First-principles data

Cd<sub>3</sub>PbS<sub>2</sub>Se<sub>2</sub> [I4/mmm, #139] was studied in r²SCAN, where its density equals 6.837 g/cm³, its mean distance to the nearest neighbour equals 2.787 Å, its lattice constant a equals 5.727 Å, its lattice constant c equals 11.35 Å, its mean distance from Pb to its 6 nearest neighbours equals 2.903 Å and its mean distance from Cd to its 6 nearest neighbours equals 2.841 Å. Within GGA-PBE, Cs<sub>3</sub>KBr<sub>4</sub> [Im-3m, #229] is found to have a density of 3.888 g/cm³, a mean distance to the nearest neighbour of 3.745 Å, a lattice constant a of 8.649 Å, a mean distance from K to its 8 nearest neighbours of 3.745 Å and a mean distance from Cs to its 8 nearest neighbours of 3.745 Å. ZrTiRe<sub>4</sub> [P6<sub>3</sub>mc, #186] was studied in r²SCAN, where its density equals 14.60 g/cm³, its mean distance to the nearest neighbour equals 2.713 Å, its lattice constant a equals 5.219 Å, its lattice constant c equals 8.524 Å, its mean distance from Zr to its 16 nearest neighbours equals 3.090 Å and its mean distance from Ti to its 16 nearest neighbours equals 3.090 Å. Within GGA-PBE, In4Sb3As [P-43m] is found to have a density of 5.373 g/cm³, a mean distance to the nearest neighbour of 2.779 Å, a lattice constant a of 6.526 Å, a mean distance from As to its 4 nearest neighbours of 2.730 Å and a mean distance from Sb to its 4 nearest neighbours of 2.859 Å. AlGa<sub>3</sub>N<sub>2</sub>As<sub>2</sub> [Fmm2, #42] was studied in GGA-PBEsol, where its density equals 5.299 g/cm³, its mean distance to the nearest neighbour equals 2.100 Å, its lattice constant a equals 7.129 Å, its lattice constant b equals 7.183 Å, its lattice constant c equals 10.13 Å and its mean distance from Ga to its 2 nearest neighbours equals 2.069 Å. luzonite AlGa<sub>3</sub>As<sub>4</sub> [P-43m, #215] was studied in GGA-PBE, where its density equals 4.702 g/cm³, its mean distance to the nearest neighbour equals 2.483 Å, its lattice constant a equals 5.741 Å, its mean distance from Al to its 4 nearest neighbours equals 2.479 Å and its mean distance from Ga to its 4 nearest neighbours equals 2.488 Å. Within GGA-PBEsol, Na<sub>5</sub>Li<sub>3</sub>HfO<sub>6</sub> [R3, #146] is found to have a density of 3.864 g/cm³, a mean distance to the nearest neighbour of 2.080 Å, a lattice constant a of 5.789 Å, a lattice constant c of 18.23 Å, a mean distance from Li to its 4 nearest neighbours of 2.108 Å and a mean distance from Na to its 4 nearest neighbours of 2.324 Å. Ba<sub>2</sub>SrZrTi<sub>2</sub>O<sub>9</sub> [P-3m1, #164] was studied in GGA-PBEsol, where its density equals 5.917 g/cm³, its mean distance to the nearest neighbour equals 2.143 Å, its lattice constant a equals 5.678 Å, its lattice constant c equals 6.967 Å, its mean distance from Ba to its 12 nearest neighbours equals 2.851 Å and its mean distance from Sr to its 12 nearest neighbours equals 2.822 Å. Within GGA-PBEsol, NiPtSi [P-62m, #189] is found to have a density of 12.10 g/cm³, a mean distance to the nearest neighbour of 2.387 Å, a lattice constant a of 6.441 Å, a lattice constant c of 3.230 Å, a mean distance from Pt to its 4 nearest neighbours of 2.379 Å and a mean distance from Ni to its 4 nearest neighbours of 2.548 Å. chalcopyrite CuGaS2 [I-42d] was studied in GGA-PBE, where its density equals 4.294 g/cm³, its mean distance to the nearest neighbour equals 2.311 Å, its lattice constant a equals 5.361 Å, its lattice constant c equals 10.62 Å and its mean distance from Ga to its 4 nearest neighbours equals 2.321 Å. As measured, CuGaS2 (I-42d) has a density of 4.45 g/cm³ (single crystal) and a = 5.356, c = 10.43 Å (chalcopyrite). Within GGA-PBEsol, Ti<sub>3</sub>SiO<sub>8</sub> [Immm, #71] is found to have a density of 4.271 g/cm³, a mean distance to the nearest neighbour of 1.854 Å, a lattice constant a of 5.784 Å, a lattice constant b of 6.329 Å, a lattice constant c of 6.365 Å and a mean distance from Ti to its 6 nearest neighbours of 1.950 Å. La2Y2ScAl3O12 [P-4] was studied in GGA-PBEsol, where its density equals 5.862 g/cm³, its mean distance to the nearest neighbour equals 1.992 Å, its lattice constant a equals 5.346 Å, its lattice constant c equals 7.668 Å, its mean distance from Al to its 6 nearest neighbours equals 1.905 Å and its mean distance from Sc to its 6 nearest neighbours equals 2.030 Å.